DFT results

Task: estimate the MACE-MPA-0 (machine-learned potential) result for Rh8Co (space group I4/mmm) (remark: not the ground state; without LO-TO splitting).
Answer: highest zone-center phonon 209 cm-1

Q: What does DFT-LDA give for a neutral Mo vacancy (8-fold site) in Mo5Cr4 (space group I4/mmm) (27-atom cell, Cr-rich) (remark: doubtful: it includes the strain energy of another functional's geometry)?
A: The formation energy is 3.09 eV.

Q: What does PET-OMAD-S (machine-learned potential) give for the (11-20) surface of In5NAs3Sb (space group R3m) (4.2 Å film)?
A: The surface energy is 0.30 J/m2.

Q: What does PBEsol+DMFT give for a (100) slab of Ni5Ge (around 11 Å in thickness)?
A: The largest lasting moment of a d shell in the paramagnet is 0.325 μB, the largest instantaneous moment of a d shell is 1.021 μB and the mass enhancement of the quasiparticles is 1.952.

Q: What does rev-vdW-DF2 give for an atomically thin sheet of GeI2 (germanium diiodide) (space group P-3m1) (1-layer)?
A: The cleavage energy is 0.21 J/m2.

Task: estimate the HSE06 hybrid DFT result for ordered PbSe0.6Te0.4(010) (space group Immm) (12.5 Å thick).
Answer: electron affinity 3.37 eV

Task: estimate the r2SCAN meta-GGA result for a neutral As antisite on the Si site (As_Si) in TaVSi2As2 (space group P4mm) (supercell size: 24 atoms, reference: pure elements).
Answer: formation energy 0.80 eV

Task: estimate the DFT (PBEsol) result for Ir incorporated on the Ti sublattice (IrTi) in karrooite (magnesium dititanate) (space group Cmcm) (1-in-12 replacement).
Answer: net spin moment of the cell 1 μB and largest spin moment on one atom 0.483 μB

Task: estimate the DFT (PBEsol) result for I incorporated on the Te sublattice (ITe) (site 3 of 3) in ordered Cd0.25Zn0.75Se0.25Te0.75 (space group R3m) (1-in-12 replacement).
Answer: substitution energy 0.97 eV

Task: estimate the r2SCAN meta-GGA result for a neutral C antisite on the S site (CS) (site 2 of 2) in Y8CSe3S4 (space group R-3m) (32-atom host supercell).
Answer: mean outward shift of the defect site's first shell of neighbours -0.208 Å and largest shift of a host atom 0.227 Å

Task: estimate the HSE06 hybrid DFT result for AuAgSb(110) (space group F-43m) (4.5 Å thick).
Answer: computed band gap 0.00 eV

Q: What does DFT (PBEsol) give for Sc2IrCo (space group Fm-3m)?
A: The volume is 15.5 Å³/atom.

Q: What does TM give for Ti2PdNi2(100) (space group P4/mbm) (6.7 Å thick)?
A: The work function is 4.02 eV.

Task: estimate the r2SCAN meta-GGA result for Ga incorporated on the Sn sublattice (GaSn) (next to 2 Au, 3 Cu and 6 U) in U2CuAuSn2 (space group P-6m2) (dopant: Ga, 8.33%).
Answer: density of states within about 0.4 eV of the Fermi level 0.886 states/eV per atom, spin polarisation near the Fermi level 45.80 %, net spin moment of the cell 37.21 μB and largest spin moment on one atom 2.454 μB

Task: estimate the r2SCAN meta-GGA result for W incorporated on the Sb sublattice (WSb) in Y8Sb3Te4S (space group R-3m) (1-in-6 replacement).
Answer: substitution energy 5.61 eV

Q: What does r2SCAN+rVV10 give for Pt incorporated on the Pd sublattice (PtPd) in LaYPd2 (space group P4/mmm) (1-in-16 replacement)?
A: The substitution energy is -0.81 eV.

Q: What does optB88-vdW give for VMoC(11-20) (space group P3m1) (4.4 Å thick) (remark: doubtful: it includes the strain energy of another functional's geometry)?
A: The surface energy is 3.57 J/m2.

Task: estimate the PET-OMAD-S (machine-learned potential) result for BaAu2BiSb (space group P4/nmm) (remark: without LO-TO splitting).
Answer: highest zone-center phonon 168 cm-1

Q: What does revTPSS give for ordered LaYAl0.5Ga1.5 (space group P-4m2) (remark: doubtful: it includes the strain energy of another functional's geometry)?
A: The energy of mixing from LaYAl2 and LaYGa2 in the Fm-3m structure is 5.373 meV/atom.

Task: estimate the HSE06 hybrid DFT result for W3IrPtAl3 (space group P3).
Answer: density of states within about 0.4 eV of the Fermi level 0.482 states/eV per atom

Task: estimate the DFT-LDA result for BaCuBiSe3 (space group P21/m) (remark: doubtful: it includes the strain energy of another functional's geometry).
Answer: formation energy -0.87 eV/atom

Task: estimate the DFT (PBEsol) result for Si substituting for Ga in Cu6ZnGa (space group P-6m2) (1 in 6).
Answer: density of states within about 0.4 eV of the Fermi level 0.295 states/eV per atom

Task: estimate the r2SCAN meta-GGA result for Nb5Ga3(101) (space group I4/mcm) (11.3 Å thick).
Answer: mean distance to the nearest neighbour 2.662 Å, distance between the film's outermost nuclei 9.873 Å and shortest distance between two atoms 2.518 Å

Task: estimate the r2SCAN meta-GGA result for a (101) slab of CuInSn (roughly 11 Å in thickness, corresponding to a {111} face of the cubic parent) (remark: doubtful).
Answer: density of states within about 0.2 eV of the Fermi level 0.364 states/eV per atom